formula & system & theory & remark & result \\
\hline
InGaZnO$_{4}$ in a low-density amorphous state at 5.24 g/cm³ & Ga atom (neighbours O at 1.78, 1.84, 1.87 and 1.90 Å; nearest metal In at 2.98 Å; 2.31 Å from the defect) at interstitial H (charge +1; as a hydroxyl; nearest metals Ga at 2.3 Å, Zn at 2.6 Å, Zn at 2.8 Å, Ga at 3.3 Å and In at 3.5 Å) & r²SCAN & such values missed their lab check; a learned potential made the glass & quadrupole coupling C_Q of ⁷¹Ga 19.5 MHz; field-gradient asymmetry η 0.52 \\
amorphous mixed oxide of indium, gallium and zinc in the atomic proportions 1:3:2 & Ga atom (bonded to 4 O; 3.24 Å from the defect) at an O vacancy holding one H (charge -1; as H on metal; the missing O was bonded to 1 In, 1 Ga and 1 Zn; nearest metals Zn at 1.5 Å, Ga at 1.6 Å, In at 2.4 Å, Ga at 3.1 Å and Zn at 3.3 Å) & LAK on r2SCAN geometries & such values missed their lab check; a learned potential made the glass; the structure isn't a minimum in HSE06; metals trap two of the electrons, and in HSE06 such forms are almost never as stable as charge +1 & quadrupole coupling C_Q of ⁷¹Ga -19.8 MHz \\